DFT results

With DFT-r2SCAN, we obtain for ZrTi2C (space group C2/m, no. 12) a mean Zr-site bond distance (CN = 10) of 3.087 angstrom.
With DFT-r2SCAN, we obtain for ZrTiGeSi3 (space group C2) a mean Zr-site bond distance (CN = 10) of 2.790 angstrom.